First-principles data

formula, space group, case, theory, remark, result
Mg3Zn2Cu, Cmmm, on the lattice of Mg3Au2Cu, PBEsol, without LO-TO splitting, highest phonon wavenumber at q = 0 (without LO–TO splitting) 266 cm⁻¹
MgHg6Se5Te2, "R3m, #160", biaxially strained by -2.4% in the (0001) plane, PBEsol, -, computed energy gap 0.00 eV
ScTiNi4Al2, "P4/mmm, #123", in the ScTiCu4Al2 lattice, PBEsol, -, electronic density of states near the Fermi level (within about 0.2 eV) 0.699 states/eV per atom
CsK2Co3Se6, "C2/m, #12", -, DD-RSH-CAM, -, computed energy gap 2.01 eV
hexagonal Pd2Ge, -, applied [0001]–[11-20] shear of +1.8%, LDA, -, electronic density of states near the Fermi level (within about 0.2 eV) 0.251 states/eV per atom
Au5Al, "Cmmm, #65", -, HSE12s, -, mean atomic volume 17.1 Å^3/atom
MgPtPdSi, "F-43m, #216", -, HSEsol, -, incompressibility 174 GPa
Ti2Rh4SiGe, Cmmm, -, r2SCAN+SOC, -, electronic density of states near the Fermi level (within about 0.4 eV) 0.463 states/eV per atom
PtAlSi, F-43m, -, PBEsol, -, ΔEf -0.76 eV atom⁻¹
Mg3ZnSn2O8, "R-3m, #166", -, HSE06, -, computed Eg (direct) 3.108 eV
Mg4NbO5, "I4/m, #87", -, PBEsol, -, ΔEf -2.30 eV atom⁻¹
TiGe3C4, "R3m, #160", -, vdW-DF-cx, -, ΔEf 0.33 eV atom⁻¹
Sr6Si2N, "Fm-3m, #225", -, PET-OMAD-S (machine-learned potential), -, ΔEf -0.41 eV atom⁻¹
Mg2Sc2Cu3, "R-3m, #166", -, HSE12, -, computed energy gap 0.00 eV
AlO, "Immm, #71", -, r2SCAN, without LO-TO splitting, highest phonon wavenumber at q = 0 (without LO–TO splitting) 697 cm⁻¹
CdHg3SSeTe2, "Amm2, #38", -, HSE06, doubtful: the gap is so narrow that the bands may be inverted, conduction-band effective mass 0.02 m0